First-principles data

Compound & Case & Method & Remark & Result \\
\hline
Br-modified (100) Si (2×1 reconstruction, starting termination of one H per dimer atom, 6.8 Br-for-H substitutions per nm²) & recoil ejection of Br from the surface, Br recoil perpendicular to and away from the surface, outermost site, 1 Br–Si surface bond, cell area 1.18 nm², 0 K & r2SCAN+rVV10 on r2SCAN geometries & the same calculation in r2SCAN missed its lab check on differences between elements' cohesive energies & unrelaxed removal energy of neutral Br (all atoms fixed) 3.69 eV \\
α-quartz SiO2(0001) with 9.7 geminal silanols per nm² & recoil ejection of H from the surface, H recoil perpendicular to and away from the surface, outermost site, 1 H–O surface bond, cell area 1.44 nm², 0 K & PBEsol on r2SCAN geometries & not checked against measurements & unrelaxed removal energy of neutral H (all atoms fixed) 5.95 eV \\